Computed values

Compound  Space group  Case  Functional  ΔE_ads of undissociated CO at the RPBE level [eV]
HfTaN  P4/nmm  (0 0 1) surface plane  RPBE  -0.72
WMo2  Fmmm  (0 0 1) surface plane  RPBE  -1.53
MnP-type chromium phosphide  -  (1 0 1) surface plane  RPBE  -1.41
HfTi4N4  I4/m  (001) surface  RPBE  -2.33
Hf2Nb2C3  C2/m  (31-1) surface  RPBE  -1.85
Ni7SnP2  I4/mmm  (116) surface  RPBE  -1.75
Hf2ZrAs  Cmcm  (1 3 0) surface plane  RPBE  -3.30